Simulation summary

freestanding (010)-oriented monoclinic ZrO2 (P21/c) thin film with a thickness of 6 cation layers, with 1 × (3 O replaced by 2 N) on each face per 27 Å² cell by r²SCAN+rVV10 (remark: not checked against measurements; the k-mesh can miss a band edge) => electron affinity (from the bulk band edge, mean of both faces) 3.93 eV
free-standing (001) slab of antipolar orthorhombic (Pbca) Hf0.5Zr0.5O2 with 6 cation layers, indexed on a 10.0 × 5.2 × 5.1 Å cell, Hf and Zr in alternate planes, at -1.5% biaxial strain, bare by r²SCAN+rVV10 (remark: not checked against measurements; the k-mesh can miss a band edge) => electron affinity (from the bulk band edge, mean of both faces) 3.07 eV
slab model of the cubic HfO2 (100) surface (Fm-3m, free-standing, 2 cation layers), bare, held to its symmetry by one-shot HSE06 on r²SCAN+rVV10 orbitals and geometries (remark: not checked against measurements; keeps its phase only while its symmetry is held; the k-mesh can miss a band edge) => electron affinity (from the bulk band edge, mean of both faces) 3.93 eV
a free-standing (110) film of 4 cation layers cut from rutile (P42/mnm) TiO2, 2×1 cell, with 2 NH3 taken up on each face per 38 Å² cell by one-shot HSE06 on r²SCAN+rVV10 orbitals and geometries (remark: not checked against measurements; sensitive to the arrangement of H; one-shot gaps come out too wide in this compound; the k-mesh can miss a band edge) => electron affinity (mean of both faces) 1.37 eV, computed band gap (counting any surface states) 4.0 eV